Computed values

amorphous aluminum silicon oxynitride (Si/(Al+Si) = 0.5, N/(N+O) = 0.09) by r2SCAN meta-GGA (remark: a learned potential made the glass) => dielectric constant κ (static) 6.626
amorphous silicon barium lanthanum aluminum oxynitride (Ba/(Si+Ba+La+Al) = 0.2, La/(Si+Ba+La+Al) = 0.08, Al/(Si+Ba+La+Al) = 0.06, N/(N+O) = 0.17) by r2SCAN meta-GGA (remark: a learned potential made the glass) => dielectric constant κ (static) 9.185
amorphous C54Si46 at 2.598 g/cm³ by r2SCAN meta-GGA (remark: a learned potential made the glass) => dielectric constant κ (static) 11.237
amorphous silicon strontium boron yttrium oxynitride (Sr/(Si+Sr+B+Y) = 0.23, B/(Si+Sr+B+Y) = 0.09, Y/(Si+Sr+B+Y) = 0.08, N/(N+O) = 0.35) by r2SCAN meta-GGA (remark: a learned potential made the glass) => dielectric constant κ (static) 9.341
amorphous Zr$_{0.71}$Y$_{0.15}$Si$_{0.14}$O$_{1.925}$ by r2SCAN meta-GGA (remark: a learned potential made the glass) => dielectric constant κ (static) 20.711
amorphous Al$_{0.78}$Si$_{0.22}$O$_{1.61}$ by r2SCAN meta-GGA (remark: a learned potential made the glass) => dielectric constant κ (static) 7.726
amorphous Si73Y22B5 oxide by r2SCAN meta-GGA (remark: a learned potential made the glass) => dielectric constant κ (static) 5.919
amorphous silicon aluminum oxynitride (Al/(Si+Al) = 0.36, N/(N+O) = 0.32) by r2SCAN meta-GGA (remark: a learned potential made the glass) => dielectric constant κ (static) 6.780
amorphous Si49Na31Ge14Al6 oxide by r2SCAN meta-GGA (remark: a learned potential made the glass) => dielectric constant κ (static) 5.843
amorphous Hf$_{0.5}$Si$_{0.23}$Lu$_{0.14}$Al$_{0.13}$O$_{1.865}$ by r2SCAN meta-GGA (remark: a learned potential made the glass) => dielectric constant κ (static) 12.117
amorphous Hf$_{0.61}$Al$_{0.23}$Ti$_{0.16}$O$_{1.885}$ by r2SCAN meta-GGA (remark: a learned potential made the glass) => dielectric constant κ (static) 17.123
amorphous aluminum lanthanum zirconium hafnium oxynitride (La/(Al+La+Zr+Hf) = 0.28, Zr/(Al+La+Zr+Hf) = 0.19, Hf/(Al+La+Zr+Hf) = 0.06, N/(N+O) = 0.39) by r2SCAN meta-GGA (remark: a learned potential made the glass) => dielectric constant κ (static) 18.792
amorphous Ge$_{0.25}$Te$_{0.66}$Se$_{0.09}$ by r2SCAN meta-GGA (remark: a learned potential made the glass) => dielectric constant κ (static) 28.014
amorphous In$_{0.73}$Ga$_{0.18}$Zn$_{0.09}$O$_x$ by r2SCAN meta-GGA (remark: a learned potential made the glass) => dielectric constant κ (static) 14.254
amorphous Si60P24B16 oxide by r2SCAN meta-GGA (remark: a learned potential made the glass) => dielectric constant κ (static) 4.129
amorphous Al$_{0.91}$Si$_{0.09}$O$_{1.54}$ by r2SCAN meta-GGA (remark: a learned potential made the glass) => dielectric constant κ (static) 9.140
amorphous Ta$_{0.64}$Nb$_{0.27}$Si$_{0.09}$O$_{2.455}$ by r2SCAN meta-GGA (remark: a learned potential made the glass) => dielectric constant κ (static) 20.090
a-Si-Al-B-Ti-O (cation ratio Si:Al:B:Ti = 44:23:19:14) by r2SCAN meta-GGA (remark: a learned potential made the glass) => dielectric constant κ (static) 5.527
amorphous Si-B-H (37 at.% B and 25 at.% H, balance Si, density 2.259 g/cm³) by r2SCAN meta-GGA (remark: a learned potential made the glass) => dielectric constant κ (static) 15.081
amorphous aluminum hafnium oxynitride (Hf/(Al+Hf) = 0.3, N/(N+O) = 0.39) by r2SCAN meta-GGA (remark: a learned potential made the glass) => dielectric constant κ (static) 12.385
amorphous Al$_{0.63}$Li$_{0.27}$B$_{0.1}$O$_{1.23}$ by r2SCAN meta-GGA (remark: a learned potential made the glass) => dielectric constant κ (static) 7.749
amorphous Hf$_{0.74}$Ti$_{0.26}$O$_2$ by r2SCAN meta-GGA (remark: a learned potential made the glass) => dielectric constant κ (static) 21.763
amorphous Hf$_{0.59}$La$_{0.36}$Mg$_{0.05}$O$_{1.77}$ by r2SCAN meta-GGA (remark: a learned potential made the glass) => dielectric constant κ (static) 21.478
amorphous Ge36Se32Te32 by r2SCAN meta-GGA (remark: a learned potential made the glass) => dielectric constant κ (static) 15.416